{"formula": "Ga7As3PSb3", "sg": "P1", "case": "substitutional Si impurity at the Ga site (site 4 of 7), substituted fraction x = 1/14", "xc": "PBEsol", "remark": "doubtful: it includes the strain energy of another functional's geometry", "substitution energy [eV]": 0.91}
{"formula": "NbTiP2(100)", "sg": "Imm2", "case": "9.9 Å thick film", "xc": "MACE-MPA-0 (machine-learned potential)", "surface energy [J/m²]": 2.33}
{"formula": "Zn2Cu5(001)", "sg": "C2/m", "case": "11.6 Å thick film", "xc": "PET-OMat-S (machine-learned potential)", "surface energy [J/m²]": 1.54}
{"formula": "Sr2HfTiO6", "sg": "I4/m", "xc": "PBE", "remark": "without LO-TO splitting", "highest zone-center phonon [cm⁻¹]": 796}
{"formula": "ordered In0.5Ga0.5P0.5As0.5", "sg": "Cm", "case": "substitutional Hf impurity at the In site (next to 3 As and 1 P), with 12.5% hafnium", "xc": "PBEsol", "lattice constant a [Å]": 13.43, "lattice constant b [Å]": 4.050, "lattice constant c [Å]": 7.133, "mean distance from the doped site to its 4 nearest neighbours [Å]": 2.556, "change in volume per atom [%]": 0.177}
{"formula": "TiZrN(010)", "sg": "Cmmm", "case": "15.4 Å thick film", "xc": "LDA", "remark": "doubtful: it includes the strain energy of another functional's geometry", "surface energy [J/m²]": 2.93}
{"formula": "YBr", "sg": "P-3m1", "case": "La substituting for Y, 25% La", "xc": "r2SCAN", "density of states within about 0.4 eV of the Fermi level [states/eV per atom]": 0.975}
{"formula": "zinc-blende SnC", "sg": "F-43m", "case": "(110) surface, 5.3 Å film, hydrogen-capped", "xc": "PBEsol", "ionization energy [eV]": 4.68}